[transition-state theory on r2SCAN+rVV10 (no better than guessing on published processes)] bare W(110) vs. amorphous Si₃N₄ (4.3 nm⁻² NH₂, 4.3 nm⁻² NH), initial uptake of Mo(CO)6 after the inhibitor benzotriazole (100 Pa; a full layer wherever it stays), precursor partial pressure 10 Pa (remark: this method missed its lab check on sticking probabilities; first steps on ideal surfaces, not a film's selectivity; one patch of a glass that a learned potential made; the slab has a lower form; this approach missed its lab check on selectivity; uptake on W(110) is rough): log10 uptake rate on W(110) minus log10 uptake rate on Si₃N₄ at 150 °C = 18.2, log10 uptake rate on W(110) minus log10 uptake rate on Si₃N₄ at 250 °C = 14.7